Simulation summary

compound & space group & functional & remark & ΔH$_{mix}$ relative to TaFeSb (F$\bar{4}$3m) and TaFeBi (F$\bar{4}$3m) [meV atom⁻¹] \\
\hline
Ta$_2$Fe$_2$BiSb & #115 & DFT (LDA) & doubtful: it includes the strain energy of another functional's geometry & 5.067 \\